Calculated properties

- ordered SnS₁.₇₅Se₀.₂₅ in P3m1, (0001)-plane biaxial strain: +2.4%: PBE+D3(BJ) strain normal to the (0001) plane -2.460 %